Computed values

Calculations on rutile TiO2 with 2 Y for Ti and 1 O vacancy in 8 formula units (lowest arrangement found, (110) film at 0% biaxial strain, space group Imm2, the ideal rutile cell's axes a ≤ b, single domain at 0 K and fixed strain) with DFT-PBEsol (remark: the same calculation in r2SCAN+rVV10 missed its lab check; for one orientation of the dopants; undoped rutile TiO2 comes out much too soft) yield an effective dielectric constant perpendicular to the film plane over a ±1 MV/cm field range of 14.1, a P$_{ind}$ normal to the film (E = 1 MV/cm) of 1.16 μC cm⁻² and a stored energy density at an out-of-plane field of 1 MV/cm of 0.58 J/cm³.
Calculations on SrTiO$_3$ (perovskite, 8 f.u. cell, 2 Hf in place of Ti) (one quasi-random cell, stress-free, space group Cc, pseudocubic axes a ≤ b ≤ c, single domain at 0 K and fixed strain) with DFT-PBEsol (remark: the same calculation in r2SCAN+rVV10 missed its lab check; functionals give different space groups; seems to include a switch that may be irreversible; the cell is polar, so this may be a frozen ferroelectric's response; omits the quantum motion that keeps real SrTiO3 non-polar) yield a b-axis relative permittivity between −1 and +1 MV/cm of 170, a P$_{ind}$ along b (E = 1 MV/cm, stiffer sense) of 8.66 μC cm⁻², a b-axis energy storage density (ESD) at 1 MV/cm in the stiffer sense of 3.66 J/cm³, a change in polarization on applying 1 MV/cm along the softer of the ±b directions of 21.35 μC cm⁻² and an energy-storage density W at E = 1 MV/cm (E ∥ b, softer polarity) of 3.64 J/cm³.